Simulation summary

- AlPtNiZn (space group I-4m2, tetragonal): PBEsol (remark: without LO-TO splitting) highest-frequency Γ mode without LO–TO splitting 299 cm-1
- NiPt2Au9 (space group C2/m, monoclinic), (001)-plane biaxial strain: +3%: PET-OMat-S (machine-learned potential) (remark: without LO-TO splitting) highest-frequency Γ mode without LO–TO splitting 180 cm-1